Calculated properties

| crystal | symmetry | system | theory | result |
|---|---|---|---|---|
| BaB₃C₂N | Pmma | (0 1 0)-oriented surface | r2SCAN | work function 1.99 eV |
| Ti₂Cu₂Nd₂Ba₂O₁₁ | P4/mmm | - | a test of r2SCAN's magnetic order (no splitting calculated) | mean altermagnetic splitting in HSE06 0.000 eV |
| Mn-Be compound MnBe₃ | I4/mmm | - | r2SCAN | volume 8.4 Å³ per atom |
| Co2NiCu3As3 | C2/m | - | r2SCAN+rVV10 | magnetic moment 0.00 μB per atom |